Calculated properties

C₁₈H₁₆AuCl₂N₂P [P1̄, #2] | r2SCAN+rVV10 | average QTAIM atomic volume of N: 14.4 Å3 | average QTAIM atomic volume of H: 6.1 Å3 | average QTAIM atomic volume of Au: 31.6 Å3 | average QTAIM atomic volume of C: 11.1 Å3 | average QTAIM atomic volume of P: 9.6 Å3 | average QTAIM atomic volume of Cl: 32.3 Å3
Mn2Pd6B [P4/mmm] | r²SCAN | compression modulus: 159 GPa
Sr₂Zn₃InGa₄ [P4̄m2, #115] | r²SCAN | elastic constant C11: 108 GPa | elastic constant C12: 15.3 GPa | elastic constant C13: 42.6 GPa | elastic constant C33: 104 GPa | elastic constant C44: 41.6 GPa | elastic constant C66: 34.4 GPa
Sn₂Se₃S [Pm, #6] | r2SCAN+rVV10 | hole eff. mass (b direction): 0.39 m_e | hole eff. mass (21° from [101̄]): 1.4 m_e | hole eff. mass (18° from [101]): 3.9 m_e
CHCuN₇ [P2₁2₁2₁, #19] | r2SCAN+rVV10 | elastic constant C44: 29.2 GPa | elastic constant C55: 17.8 GPa | elastic constant C66: 16.0 GPa
ZrIrP [P2₁/m, #11] | r²SCAN | reflectance (λ = 450 nm): 50 % | reflectance (λ = 550 nm): 51 % | reflectance (λ = 633 nm): 52 % | reflectance (λ = 650 nm): 52 %
CeNiSnH [Pnma, #62] | r²SCAN | shear modulus μ: 46.3 GPa | elastic modulus (E): 116 GPa | Poisson's coefficient ν: 0.26 | crystal density: 7.86 g/cm³ | K: 78.2 GPa | universal anisotropy factor A_U: 0.21
Na₃Cr₂USe₆ [C2/m, #12] | r²SCAN | worst-axis ρ_0λ: 553 ×10⁻¹⁶ Ω m² | spin polarisation of the current: 100 %
KNaThBr6 [P-31c] | r2SCAN+rVV10 | m*_DOS (electrons): 35 m_e | effective conduction band density of states (300 K): 5.3e+21 cm^-3 | ΔE to next CB: 0.00 eV | m_h*: 9.8 m_e | m_dh*: 24 m_e | VB effective density of states at 300 K: 3e+21 cm^-3
C₂₀H₁₈FeO [P2₁, #4] | r2SCAN+rVV10 | electron effective mass along a: 2.9 m_e | effective electron mass in the b direction: 9.5 m_e
KErS₂ [R3̄m, #166] | HSE (remark: 4f levels left out) | calculated minimum direct band gap: 4.09 eV
Rh5CuAl6 [Immm] | r²SCAN | energy width ΔE of the hyperbolic window: 0.00 eV | average interband contribution to Im(ε) in the 800–2500 nm range: 36
MgIrZn₄ [P6/mmm, #191] | r²SCAN | PDOS(E_F) of iridium 5d orbitals per eV per atom of Ir: 0.38 | PDOS(E_F) of zinc 3d orbitals per eV per atom of Zn: 0.006
Y₅Ir₂Ag [I4/mcm, #140] | r²SCAN | average partial charge on yttrium by Bader partitioning: 1.44 e | average partial charge on iridium by Bader partitioning: -2.59 e | average partial charge on silver by Bader partitioning: -2.02 e
Ba₃Ce₂UP₆ [C2/m, #12] | r2SCAN+rVV10 | average QTAIM atomic volume of Ba: 27.8 Å3 | average QTAIM atomic volume of Ce: 21.0 Å3 | average QTAIM atomic volume of U: 20.7 Å3 | average QTAIM atomic volume of P: 32.9 Å3
MgNi₂IrC [P4/mmm, #123] | r²SCAN | ratio of absorption cross-section to particle volume for a small sphere suspended in water at wavelengths of 400 to 700 nm: 19 μm²/μm³ | ratio of absorption cross-section to particle volume for a small sphere suspended in water at wavelengths of 700 to 1350 nm: 6.0 μm²/μm³
CaZrAs [I4/mmm] | r²SCAN | Im ε_inter at ħω = 0.5 eV: 28 | Im ε_inter at ħω = 0.75 eV: 23 | Im ε_inter at ħω = 1 eV: 17 | Im ε_inter at ħω = 1.25 eV: 8.6 | Im ε_inter at ħω = 1.5 eV: 7.9 | Im ε_inter at ħω = 2 eV: 6.7
AgMnZrS₄ [Imma, #74] | r2SCAN shifted to the HSE06 gap | n_∞: 3.53 | high-frequency dielectric constant ε_∞: 12.4 | refractive index at 589 nm: 3.15 | long-wavelength Δn: 0.191 | Δn at 589 nm: 0.898 | direct-transition absorption onset at α = 1 × 10⁴ cm⁻¹: 0.93 eV
Gd7YO12 [I212121] | r²SCAN | number of electrons in occupied 5d states per Gd atom: 1.2 | barycentre of the filled part of the Gd 5d band referenced to the valence band edge E_v: -2.11 eV | number of electrons in occupied 4f states per Gd atom: 7.1 | barycentre of the filled part of the Gd 4f band referenced to the valence band edge E_v: -1.96 eV | number of electrons in occupied 4d states per Y atom: 1.2 | barycentre of the filled part of the Y 4d band referenced to the valence band edge E_v: -2.07 eV
Ca₆Pd₅In [Immm, #71] | r²SCAN | V/N: 22.6 Å³/atom
Yb₅Ni₄Ge₁₀ [P4/mbm, #127] | r²SCAN | shortest Ni–Ge bond length: 2.34 Å | shortest Yb–Ge bond length: 2.87 Å
KAuBr₂Cl₂ [C2/c, #15] | r2SCAN+rVV10 | shear modulus μ: 6.7 GPa | elastic modulus (E): 17.6 GPa | Poisson's coefficient ν: 0.32 | crystal density: 4.54 g/cm³ | K: 16.7 GPa | universal anisotropy factor A_U: 3.2
CaLa₃Ni₈ [R3m, #160] | r²SCAN | PDOS(E_F) of calcium 3d orbitals per eV per atom of Ca: 0.18 | PDOS(E_F) of lanthanum 5d orbitals per eV per atom of La: 0.36 | PDOS(E_F) of lanthanum 4f orbitals per eV per atom of La: 0.048 | PDOS(E_F) of nickel 3d orbitals per eV per atom of Ni: 0.47
Hf₂TiNbC₄ [P2/m, #10] | r²SCAN (remark: metallic, and in good metals electrons carry most of the heat) | ratio of bulk to shear moduli (K/G): 1.30 | longitudinal wave velocity: 7.43 km/s | sound velocity v_T (shear mode): 4.58 km/s | mean sound velocity v_m: 5.05 km/s | T_D: 665 K | κ_min: 1.8 W/(m·K)